DFT results

neutral Y atom interacting with a neutral Hg atom in vacuum, head-on impact, CM-frame energies, lowest electronic state obtained
functional: scalar-relativistic LDA
remark: not checked against measurements
r_min at 1 eV: 2.285 Å
r_min at 3 eV: 2.086 Å
r_min at 10 eV: 1.803 Å
r_min at 30 eV: 1.522 Å
r_min at 100 eV: 1.222 Å
r_min at 300 eV: 0.971 Å